Computed values

When Ba2CaNbO6 [C2/m] is calculated with r2SCAN meta-GGA, the unit-cell parameter a is 10.40 angstrom, the cell length b is 5.996 angstrom, the cell length c is 6.041 angstrom, the density ρ is 5.443 g/cm³, the mean distance to the closest neighbouring atom is 2.170 angstrom and the conventional unit-cell parameter β is 125.4 °.